DFT results

C14H13NO4 in No. 7; r2SCAN + spin-orbit coupling; valence-band spin-splitting energy: 0.00 meV; magnitude of the conduction-band spin splitting: 0.00 meV
Ba2CuAu4Ge3 in No. 115; DFT-r2SCAN (remark: metallic, and in good metals electrons carry most of the heat); bulk-to-shear modulus ratio: 2.71; longitudinal wave velocity: 3.35 km s⁻¹; transverse sound velocity: 1.67 km s⁻¹; Debye velocity: 1.87 km s⁻¹; Debye temperature θD: 198 K; minimum phonon thermal conductivity: 0.47 W m-1 K-1
Sn3Se4 in No. 166; r2SCAN+rVV10; ρλ figure of merit along the worst transport axis: 69.7 ×10⁻¹⁶ Ω m²
Hg2Tl2Te in No. 166; r2SCAN+rVV10; D(EF) with spin-orbit interaction: 0.07 per eV per atom